Simulation summary

Task: estimate the HSE12s result for the (010) Sn₂BaTe₃ surface [P1̄] (7.0 Å thick film) (remark: doubtful: it includes the strain energy of another functional's geometry).
Answer: surface energy 0.38 J/m²

Task: estimate the DFT-LDA result for the (101̄0) Zn₂Ni₃Ti surface [P3̄m1] (10.6 Å thick film).
Answer: average DOS within approximately ±0.2 eV of the Fermi level 0.718 states/eV per atom

Q: What does GGA-PBEsol give for ZnNi₄ [I4/m]?
A: The atomic volume is 10.8 Å3/atom.

Task: estimate the AM05 result for PdZn5 [Cmmm].
Answer: average DOS within approximately ±0.2 eV of the Fermi level 0.241 states/eV per atom

Q: What does PBEsol+DMFT give for La substituting for Ti in L12 TiIr3 [Pm-3m] (1 in 8)?
A: The largest long-lived d-shell local moment in the paramagnetic state is 0.051 μ_B and the largest instantaneous d-shell moment m_inst is 1.565 μ_B.

Q: What does r2SCAN+SOC give for a (001) film of PtCo (ca. 7 Å thick, outermost platinum exchanged for nickel)?
A: The average DOS within approximately ±0.2 eV of the Fermi level is 1.458 states/eV per atom, the largest local magnetic moment (spin contribution) is 1.952 μ_B and the maximum absolute m_orb over all atomic sites is 0.092 μ_B.

Q: What does r2SCAN+rVV10 give for Ga substituting for Si in CaMnRuSi2 [I-4m2] (1 in 10) (remark: doubtful: it includes the strain energy of another functional's geometry)?
A: The substitution energy is 0.82 eV.

Q: What does HSE give for the (110) Ag₃AuY₂ surface [P4mm] (10.4 Å thick film) (remark: doubtful: it includes the strain energy of another functional's geometry)?
A: The surface energy is 1.02 J/m².

Task: estimate the SG4 result for the (112̄0) In₂Mg₂Sr₂Ba surface [R3̄m] (7.8 Å thick film) (remark: doubtful: it includes the strain energy of another functional's geometry).
Answer: surface energy 0.66 J/m²

Task: estimate the HSE12 result for Al₃Co₄Ta [I4/mmm].
Answer: magnetic moment 0.36 μB/atom

Q: What does r²SCAN give for a neutral scandium monovacancy (site 1 of 2) in ScYN₂ [C2/m] (32-atom supercell, referenced to the pure elements)?
A: The formation energy is 9.75 eV.

Task: estimate the MVS result for a gadolinium substitutional on molybdenum in molybdite (molybdenum trioxide) (x_Gd = 25%).
Answer: net spin magnetic moment per cell 6 μ_B and largest local magnetic moment (spin contribution) 6.760 μ_B

Q: What does SG4 give for the (112̄0) Ag₂Ba₂AsSb surface [P6̄m2] (7.0 Å thick film) (remark: doubtful: it includes the strain energy of another functional's geometry)?
A: The surface energy is 0.78 J/m².

Q: What does HSE06+BSE give for calcium fluoride [Pnma]?
A: The exciton binding energy (lowest direct state) is 1.330 eV, the spectral position of the lowest-energy bright exciton is 8.465 eV and the refractive index at 589 nm including excitonic effects is 1.560.
Experimentally, CaF2 (Fm-3m) has an exciton binding energy of 1 eV (single crystal, from exciton peak to conduction band bottom, spectra accuracy about 0.6 eV, X-ray emission/quantum yield spectra) and a refractive index of 1.434 (average index).

Task: estimate the GAM result for PdAg₂Co₃Sb₆ [R3̄].
Answer: average DOS within approximately ±0.4 eV of the Fermi level 0.698 states/eV per atom and E_mix (ref. CoPdSb₂ and CoAgSb₂, both P3̄m1) 12.30 meV/atom

Task: estimate the SevenNet-0 (machine-learned potential) result for a neutral zinc-on-rhodium antisite in ZnRh₂Hf [P4/mmm] (32-atom supercell, referenced to the pure elements).
Answer: formation energy 1.25 eV

Task: estimate the r²SCAN result for a neutral antimony-on-aluminum antisite in AlInAsSb [R3m] (28-atom supercell, referenced to the pure elements).
Answer: formation energy 2.35 eV

Task: estimate the r²SCAN result for a cesium substitutional on barium (site 1 of 2) in InBa₃Sb₂O₉ [P3̄m1] (x_Cs = 16.7%).
Answer: cell length a 5.898 Å, cell length c 7.176 Å, doped-site bond distance d_avg, averaged over the 12 nearest neighbours 2.985 Å and volume change per atom -1.288 %

Task: estimate the DFT-LDA result for Au substituting for Ni (6-fold site) in ZrNiAl [P-62m] (11.1% Au).
Answer: average DOS within approximately ±0.4 eV of the Fermi level 0.579 states/eV per atom

Q: What does GGA-PBEsol give for the (112̄0) AuYSi surface [P6̄m2] (4.3 Å thick film)?
A: The surface energy is 1.59 J/m².

Task: estimate the SevenNet-0 (machine-learned potential) result for Al₆CuNiPt₂ [P3m1] (remark: without LO-TO splitting).
Answer: top zone-centre optical mode 318 1/cm

Q: What does DFT-LDA give for the (11-20) surface of CdHg4Se2Te3 [R3m] (6.8 Å film)?
A: The electron affinity χ is 4.04 eV.

Task: estimate the r²SCAN result for the (101̄0) CrZrGe surface [P6̄2m] (17.5 Å thick film) (remark: doubtful: it includes the strain energy of another functional's geometry).
Answer: surface energy 2.27 J/m²

Q: What does r²SCAN give for a (0001) film of Fe₂Ru₂V₃ (thickness t ≈ 12 Å (ordered-cell indices)) (remark: doubtful)?
A: The average DOS within approximately ±0.2 eV of the Fermi level is 0.601 states/eV per atom, the near-EF spin polarization is -0.66 % and the largest local magnetic moment (spin contribution) is 2.837 μ_B.